Computed values

amorphous In-Ga-Zn oxide (In:Ga:Zn = 1:4:1), O atom (of those within 4 Å) whose 1s level changes most at an O vacancy holding one H (charge -1; with two electrons trapped on metals) | HSE06 on r²SCAN geometries (remark: such values missed their lab check; a learned potential made the glass; some sites may ionize in a larger cell; some sites include a lasting rearrangement of the glass; most sites are probably less stable than at charge +1) | absolute value of C_Q(¹⁷O), averaged over 6 sites: 5.21 MHz | ¹⁷O NMR quadrupolar coupling magnitude abs(C_Q), lowest of 6 sites: 2.91 MHz | ¹⁷O C_Q magnitude (max of 6 sites): 7.01 MHz | ¹⁷O C_Q magnitude std. dev. (1σ, 6 sites): 1.45 MHz
the aqueous cleavage of the Si-Si bond of Si(OH)3-SiH3 (a cluster model of silicon) by HF, 3 further explicit waters, etchant at 1 mol/L, associative path | LC-ωPBE-D3(BJ)/SMD//B3LYP-D4 (remark: this method missed its lab check) | Gibbs energy of activation at 25 °C taken as the largest increase from the reactants or any preceding minimum: 91.0 kJ/mol | base-10 logarithm of the per-bond Eyring rate in s⁻¹ at 25 °C and an etchant concentration of 1 mol L⁻¹: -3.1
pristine Cu(111), I atom (bonded to C, and to 2 Cu of the surface) of intact adsorbed EtI, coverage 1.14 per nm² | r²SCAN+rVV10 | r(I-C): 2.23 angstrom | shortest adsorbate–surface I–Cu distance: 2.71 angstrom | longest I–Cu(surf) bond length: 2.76 angstrom | vertical position with respect to the top non-H surface atom prior to adsorption: 2.4 angstrom
Ti at the (11-23)[1-100] symmetric tilt grain boundary in hcp Ru, one solute atom per 0.83 nm² | PBEsol (remark: the same calculation in r2SCAN missed its lab check) | segregation energy at the preferred site with respect to the substitutional position in bulk Ru (negative = exothermic): -0.86 eV